| compound | case | theory | remark | E_TS relative to the gas-phase reactant [eV] |
|---|---|---|---|---|
| the reaction Mo(C6H6)2* → Mo(C6H6)* + C6H6* on Si-terminated tetragonal MoSi2(112) precovered with 1.2 C6H6 per nm² | 1.65 nm² cell | r2SCAN+rVV10//rev-vdW-DF2 | the same calculation in rev-vdW-DF2 missed its lab check on clean surfaces' barriers; the path may rise further; any barrier to entering the layer is left out; only an estimate, as no saddle converged | -1.09 |
| the reaction N2H4* → NH2NH* + H* on Mo(321) precovered with 6.3 Br per nm² | 1.11 nm² cell | RPBE//rev-vdW-DF2 | the barrier may be too high, as the path starts above the reactants' lowest state; any barrier to entering the layer is left out | 0.25 |